First-principles data

Formula & Case & Theory & Remark & Result \\
\hline
gas-phase ligand exchange Ru(C2H5)Cp(CO)2 + SiH2Cl2 → RuCpCl(CO)2 + SiH2ClCH2CH3 & - & transition-state theory with Eckart tunneling on ωB97M-V//ωB97X-D3(BJ) & not checked against measurements; part of the path wasn't followed, so the barrier may be higher & log10(k$_{∞}$/cm³ molecule⁻¹ s⁻¹) at 100 °C -32.9; log10(k$_{∞}$/cm³ molecule⁻¹ s⁻¹) at 200 °C -29.2; log10(k$_{∞}$/cm³ molecule⁻¹ s⁻¹) at 300 °C -26.7; log10(k$_{∞}$/cm³ molecule⁻¹ s⁻¹) at 400 °C -25.0 \\
homogeneous gas reaction VOCl$_{3}$ + BH$_{3}$ → VH(BH$_{2}$O)Cl$_{3}$ (addition route) & - & transition-state theory with Eckart tunneling on PW6B95-D3(BJ)//ωB97X-D3(BJ) & not checked against measurements; one step's saddle wasn't found in DFT; overstated, as the saddle lies below the reactants; may be far slower at low pressure & log10(k$_{∞}$/cm³ molecule⁻¹ s⁻¹) at 100 °C -12.2; log10(k$_{∞}$/cm³ molecule⁻¹ s⁻¹) at 200 °C -12.4; log10(k$_{∞}$/cm³ molecule⁻¹ s⁻¹) at 300 °C -12.5; log10(k$_{∞}$/cm³ molecule⁻¹ s⁻¹) at 400 °C -12.6 \\
vapor-phase conversion of SiH$_{2}$I$_{2}$ and Al(C$_{2}$H$_{5}$)$_{3}$ into SiHI$_{2}$CH$_{2}$CH$_{3}$ and AlH(C$_{2}$H$_{5}$)$_{2}$ by exchange of ligands & - & transition-state theory with Eckart tunneling on PBE0-D3(BJ)//ωB97X-D3(BJ) & not checked against measurements & log10(k$_{∞}$/cm³ molecule⁻¹ s⁻¹) at 100 °C -22.2; log10(k$_{∞}$/cm³ molecule⁻¹ s⁻¹) at 200 °C -21.0; log10(k$_{∞}$/cm³ molecule⁻¹ s⁻¹) at 300 °C -20.2; log10(k$_{∞}$/cm³ molecule⁻¹ s⁻¹) at 400 °C -19.6 \\
the gas-phase protolysis Ga(C2H5)3 + CH3OH → Ga(C2H5)2(CH3O) + C2H6 & - & transition-state theory with Eckart tunneling on r2SCAN-D4//ωB97X-D3(BJ) & the same calculation in ωB97M-V missed its lab check on rates & log10(k$_{∞}$/cm³ molecule⁻¹ s⁻¹) at 100 °C -16.4; log10(k$_{∞}$/cm³ molecule⁻¹ s⁻¹) at 200 °C -16.1; log10(k$_{∞}$/cm³ molecule⁻¹ s⁻¹) at 300 °C -15.8; log10(k$_{∞}$/cm³ molecule⁻¹ s⁻¹) at 400 °C -15.5 \\
gas-phase reaction Al(CH3)3 + Si(OOH)(OSiH3)3 → Al(OOSi(OSiH3)3)(CH3)2 + CH4 & second reactant: a molecular model of a hydroperoxide; surface modeled: silica & transition-state theory with Eckart tunneling on r2SCAN-D4//ωB97X-D3(BJ) & not checked against measurements; another of the model's groups binds in the highest saddle, which may lie too low; overstated, as the saddle lies below the reactants & log10(k$_{∞}$/cm³ molecule⁻¹ s⁻¹) at 100 °C -9.6; log10(k$_{∞}$/cm³ molecule⁻¹ s⁻¹) at 200 °C -10.6; log10(k$_{∞}$/cm³ molecule⁻¹ s⁻¹) at 300 °C -11.6; log10(k$_{∞}$/cm³ molecule⁻¹ s⁻¹) at 400 °C -12.2 \\
gas-phase abstraction reaction of SiH$_{2}$Cl$_{2}$ with SiH$_{3}$ to give SiH$_{2}$Cl and SiH$_{3}$Cl & - & transition-state theory with Eckart tunneling on ωB97M-V//ωB97X-D3(BJ) & - & log10(k$_{∞}$/cm³ molecule⁻¹ s⁻¹) at 100 °C -23.9; log10(k$_{∞}$/cm³ molecule⁻¹ s⁻¹) at 200 °C -21.6; log10(k$_{∞}$/cm³ molecule⁻¹ s⁻¹) at 300 °C -20.1; log10(k$_{∞}$/cm³ molecule⁻¹ s⁻¹) at 400 °C -19.0 \\
gas-phase abstraction pathway from PtCl2(CO)2 + CH3 to PtCl(CO)2 + CH3Cl & - & transition-state theory with Eckart tunneling on PBE0-D3(BJ)//ωB97X-D3(BJ) & not checked against measurements; strong spin-orbit coupling is left out & log10(k$_{∞}$/cm³ molecule⁻¹ s⁻¹) at 100 °C -18.2; log10(k$_{∞}$/cm³ molecule⁻¹ s⁻¹) at 200 °C -16.9; log10(k$_{∞}$/cm³ molecule⁻¹ s⁻¹) at 300 °C -16.0; log10(k$_{∞}$/cm³ molecule⁻¹ s⁻¹) at 400 °C -15.4 \\
gas-phase silylation Mo(CH2CHCH2)Cp(CO)2 + SiH4 → Mo(SiH3)Cp(CO)2 + CH3CHCH2 & - & transition-state theory with Eckart tunneling on r2SCAN-D4//ωB97X-D3(BJ) & not checked against measurements; part of the path wasn't followed, so the barrier may be higher & log10(k$_{∞}$/cm³ molecule⁻¹ s⁻¹) at 100 °C -28.1; log10(k$_{∞}$/cm³ molecule⁻¹ s⁻¹) at 200 °C -24.9; log10(k$_{∞}$/cm³ molecule⁻¹ s⁻¹) at 300 °C -22.8; log10(k$_{∞}$/cm³ molecule⁻¹ s⁻¹) at 400 °C -21.2 \\
gas-phase oxidative addition IrCp(CO) + NH3 → IrH(NH2)Cp(CO) & - & transition-state theory with Eckart tunneling on PBE0-D3(BJ)//ωB97X-D3(BJ) & the same calculation in ωB97M-V missed its lab check on rates; needs a change of spin, so may be far slower; overstated, as the saddle lies below the reactants; may be far slower at low pressure; strong spin-orbit coupling is left out & log10 of the high-pressure-limit rate constant (cm³ molecule⁻¹ s⁻¹) for the singlet pathway at 100 °C -9.3; log10 of the high-pressure-limit rate constant (cm³ molecule⁻¹ s⁻¹) for the singlet pathway at 200 °C -9.4; log10 of the high-pressure-limit rate constant (cm³ molecule⁻¹ s⁻¹) for the singlet pathway at 300 °C -9.9; log10 of the high-pressure-limit rate constant (cm³ molecule⁻¹ s⁻¹) for the singlet pathway at 400 °C -10.4 \\
WF$_{6}$ + SiCl$_{2}$ → W(SiCl$_{2}$F)F$_{5}$ (insertion, gas phase) & - & transition-state theory with Eckart tunneling on PW6B95-D3(BJ)//ωB97X-D3(BJ) & the same calculation in ωB97M-V missed its lab check on rates; may be far slower at low pressure & log10(k$_{∞}$/cm³ molecule⁻¹ s⁻¹) at 100 °C -19.9; log10(k$_{∞}$/cm³ molecule⁻¹ s⁻¹) at 200 °C -18.7; log10(k$_{∞}$/cm³ molecule⁻¹ s⁻¹) at 300 °C -17.9; log10(k$_{∞}$/cm³ molecule⁻¹ s⁻¹) at 400 °C -17.3 \\
gas-phase reaction Al(CH3CH(CH3)O)(CH3)2 + Si(NH2)(OSiH3)3 → Al(CH3)2(NH2) + Si(OSiH3)3(OCH(CH3)2) & second reactant: a molecular model of an amino group on oxide; surface modeled: silicon oxynitride & transition-state theory with Eckart tunneling on PBE0-D3(BJ)//ωB97X-D3(BJ) & not checked against measurements; overstated, as the saddle lies below the reactants & log10(k$_{∞}$/cm³ molecule⁻¹ s⁻¹) at 100 °C -10.4; log10(k$_{∞}$/cm³ molecule⁻¹ s⁻¹) at 200 °C -10.5; log10(k$_{∞}$/cm³ molecule⁻¹ s⁻¹) at 300 °C -11.2; log10(k$_{∞}$/cm³ molecule⁻¹ s⁻¹) at 400 °C -12.1 \\
silylation channel of the gas-phase AlH(CH$_{3}$)$_{2}$ + Si$_{2}$Cl$_{6}$ reaction leading to Al(SiCl$_{3}$)(CH$_{3}$)$_{2}$ + SiHCl$_{3}$ & - & transition-state theory with Eckart tunneling on PBE0-D3(BJ)//ωB97X-D3(BJ) & not checked against measurements; a far lower saddle may exist & log10(k$_{∞}$/cm³ molecule⁻¹ s⁻¹) at 100 °C -21.8; log10(k$_{∞}$/cm³ molecule⁻¹ s⁻¹) at 200 °C -20.4; log10(k$_{∞}$/cm³ molecule⁻¹ s⁻¹) at 300 °C -19.4; log10(k$_{∞}$/cm³ molecule⁻¹ s⁻¹) at 400 °C -18.7 \\
vapor-phase conversion of Ni(CH$_{2}$CHCH$_{2}$)$_{2}$ and SiH$_{2}$Cl$_{2}$ into Ni(CH$_{2}$CHCH$_{2}$)Cl and SiH$_{2}$ClCH$_{2}$CHCH$_{2}$ by exchange of ligands & - & transition-state theory with Eckart tunneling on ωB97M-V//ωB97X-D3(BJ) & not checked against measurements & log10(k$_{∞}$/cm³ molecule⁻¹ s⁻¹) at 100 °C -26.0; log10(k$_{∞}$/cm³ molecule⁻¹ s⁻¹) at 200 °C -23.7; log10(k$_{∞}$/cm³ molecule⁻¹ s⁻¹) at 300 °C -22.2; log10(k$_{∞}$/cm³ molecule⁻¹ s⁻¹) at 400 °C -21.1 \\
gas-phase reaction Hf(CH3O)3Cp + C6H5OH → Hf(OC6H5)(CH3O)3 + CpH & second reactant: a molecular model of a phenolic hydroxyl; surface modeled: an oxidised carbon mask, or a resist & transition-state theory with Eckart tunneling on ωB97M-V//ωB97X-D3(BJ) & not checked against measurements; part of the path wasn't followed, so the barrier may be higher & log10(k$_{∞}$/cm³ molecule⁻¹ s⁻¹) at 100 °C -23.3; log10(k$_{∞}$/cm³ molecule⁻¹ s⁻¹) at 200 °C -21.9; log10(k$_{∞}$/cm³ molecule⁻¹ s⁻¹) at 300 °C -20.9; log10(k$_{∞}$/cm³ molecule⁻¹ s⁻¹) at 400 °C -20.2 \\
gas-phase reaction TiCl$_{4}$ + H$_{2}$O$_{2}$ → Ti(OOH)Cl$_{3}$ + HCl & - & transition-state theory with Eckart tunneling on PBE0-D3(BJ)//ωB97X-D3(BJ) & the same calculation in ωB97M-V missed its lab check on rates & log10(k$_{∞}$/cm³ molecule⁻¹ s⁻¹) at 100 °C -17.8; log10(k$_{∞}$/cm³ molecule⁻¹ s⁻¹) at 200 °C -17.0; log10(k$_{∞}$/cm³ molecule⁻¹ s⁻¹) at 300 °C -16.4; log10(k$_{∞}$/cm³ molecule⁻¹ s⁻¹) at 400 °C -16.0 \\
gas-phase oxidative addition MoCp2 + H2 → MoH2Cp2 & - & transition-state theory with Eckart tunneling on PW6B95-D3(BJ)//ωB97X-D3(BJ) & the same calculation in ωB97M-V missed its lab check on rates; needs a change of spin, so may be far slower; may be far slower at low pressure; a path in another spin may be far faster & log10 of the HPL rate coefficient (cm³ molecule⁻¹ s⁻¹) on the triplet PES at 100 °C -23.1; log10 of the HPL rate coefficient (cm³ molecule⁻¹ s⁻¹) on the triplet PES at 200 °C -20.5; log10 of the HPL rate coefficient (cm³ molecule⁻¹ s⁻¹) on the triplet PES at 300 °C -18.8; log10 of the HPL rate coefficient (cm³ molecule⁻¹ s⁻¹) on the triplet PES at 400 °C -17.6 \\
gas-phase ligand exchange Ir(C2H4)2Cp + AlH3 → IrH(C2H4)2 + AlH2Cp & - & transition-state theory with Eckart tunneling on PBE0-D3(BJ)//ωB97X-D3(BJ) & not checked against measurements; one step's saddle wasn't found in DFT & log10(k$_{∞}$/cm³ molecule⁻¹ s⁻¹) at 100 °C -20.7; log10(k$_{∞}$/cm³ molecule⁻¹ s⁻¹) at 200 °C -17.8; log10(k$_{∞}$/cm³ molecule⁻¹ s⁻¹) at 300 °C -16.6; log10(k$_{∞}$/cm³ molecule⁻¹ s⁻¹) at 400 °C -16.0 \\
vapor-phase conversion of Rh(CH$_{2}$CHCH$_{2}$)$_{3}$ and SiH(CH$_{3}$)$_{3}$ into RhH(CH$_{2}$CHCH$_{2}$)$_{2}$ and Si(CH$_{2}$CHCH$_{2}$)(CH$_{3}$)$_{3}$ by exchange of ligands & - & transition-state theory with Eckart tunneling on r2SCAN-D4//ωB97X-D3(BJ) & not checked against measurements & log10(k$_{∞}$/cm³ molecule⁻¹ s⁻¹) at 100 °C -34.0; log10(k$_{∞}$/cm³ molecule⁻¹ s⁻¹) at 200 °C -30.2; log10(k$_{∞}$/cm³ molecule⁻¹ s⁻¹) at 300 °C -27.6; log10(k$_{∞}$/cm³ molecule⁻¹ s⁻¹) at 400 °C -25.8 \\
gas-phase abstraction reaction of ZnCl$_{2}$ with SiCl$_{3}$ to give ZnCl and SiCl$_{4}$ & - & transition-state theory with Eckart tunneling on CCSD(T)//ωB97X-D3(BJ) & this method's rates of abstraction were about tenfold off measurements; its basis overbinds saddles with such heavy atoms, so the barrier is probably too low & log10(k$_{∞}$/cm³ molecule⁻¹ s⁻¹) at 100 °C -16.6; log10(k$_{∞}$/cm³ molecule⁻¹ s⁻¹) at 200 °C -16.0; log10(k$_{∞}$/cm³ molecule⁻¹ s⁻¹) at 300 °C -15.6; log10(k$_{∞}$/cm³ molecule⁻¹ s⁻¹) at 400 °C -15.3 \\
gas-phase reaction Si(CH3)2(N(CH3)2)2 + Si(OH)(NH2)3 → Si(CH3)2(N(CH3)2)(OSi(NH2)3) + HN(CH3)2 & second reactant: a molecular model of a silanol on nitride; surface modeled: silicon nitride & transition-state theory with Eckart tunneling on PBE0-D3(BJ)//ωB97X-D3(BJ) & not checked against measurements; part of the path wasn't followed, so the barrier may be higher & log10(k$_{∞}$/cm³ molecule⁻¹ s⁻¹) at 100 °C -25.5; log10(k$_{∞}$/cm³ molecule⁻¹ s⁻¹) at 200 °C -23.8; log10(k$_{∞}$/cm³ molecule⁻¹ s⁻¹) at 300 °C -22.6; log10(k$_{∞}$/cm³ molecule⁻¹ s⁻¹) at 400 °C -21.8 \\
the gas-phase reaction Hf(CH3)2Cp2 + cyclo[NHSiH2NHSiH2] → Hf(NHSiH2NHSiH2(cyclo[CHCHCHCHCH]))(CH3)2Cp & second reactant: a molecular model of a silazane ring of two Si; surface modeled: silicon nitride & transition-state theory with Eckart tunneling on PW6B95-D3(BJ)//ωB97X-D3(BJ) & not checked against measurements; another of the model's groups binds in the highest saddle, which may lie too low; a structure keeps a stray imaginary mode; part of the path wasn't followed, so the barrier may be higher & log10(k$_{∞}$/cm³ molecule⁻¹ s⁻¹) at 100 °C -27.6; log10(k$_{∞}$/cm³ molecule⁻¹ s⁻¹) at 200 °C -25.2; log10(k$_{∞}$/cm³ molecule⁻¹ s⁻¹) at 300 °C -23.6; log10(k$_{∞}$/cm³ molecule⁻¹ s⁻¹) at 400 °C -22.5 \\
the gas-phase reaction HfCl4 + Si(NH2)4 → Hf(NH2)Cl3 + SiCl(NH2)3 & second reactant: a molecular model of an amino group; surface modeled: silicon nitride & transition-state theory with Eckart tunneling on PBE0-D3(BJ)//ωB97X-D3(BJ) & not checked against measurements; the pair has a much lower bound form, so the molecule may stay on the site instead; another of the model's groups binds in the highest saddle, which may lie too low; overstated, as the saddle lies below the reactants; the pair may be trapped as a complex & log10(k$_{∞}$/cm³ molecule⁻¹ s⁻¹) at 100 °C -12.5; log10(k$_{∞}$/cm³ molecule⁻¹ s⁻¹) at 200 °C -13.3; log10(k$_{∞}$/cm³ molecule⁻¹ s⁻¹) at 300 °C -13.8; log10(k$_{∞}$/cm³ molecule⁻¹ s⁻¹) at 400 °C -14.1 \\
the gas-phase reaction Si(CH3)3(N(CH3)2) + Si(NH2)4 → Si(CH3)3(NHSi(NH2)3) + HN(CH3)2 & second reactant: a molecular model of an amino group; surface modeled: silicon nitride & transition-state theory with Eckart tunneling on PW6B95-D3(BJ)//ωB97X-D3(BJ) & not checked against measurements & log10(k$_{∞}$/cm³ molecule⁻¹ s⁻¹) at 100 °C -34.3; log10(k$_{∞}$/cm³ molecule⁻¹ s⁻¹) at 200 °C -30.5; log10(k$_{∞}$/cm³ molecule⁻¹ s⁻¹) at 300 °C -28.0; log10(k$_{∞}$/cm³ molecule⁻¹ s⁻¹) at 400 °C -26.2 \\
gas-phase oxidative addition NbCp(CO)3 + NH3 → NbH(NH2)Cp(CO)3 & - & transition-state theory with Eckart tunneling on ωB97M-V//ωB97X-D3(BJ) & this method missed its lab check on rates; may be far slower at low pressure & log10(k$_{∞}$/cm³ molecule⁻¹ s⁻¹) at 100 °C -18.4; log10(k$_{∞}$/cm³ molecule⁻¹ s⁻¹) at 200 °C -17.5; log10(k$_{∞}$/cm³ molecule⁻¹ s⁻¹) at 300 °C -16.8; log10(k$_{∞}$/cm³ molecule⁻¹ s⁻¹) at 400 °C -16.3 \\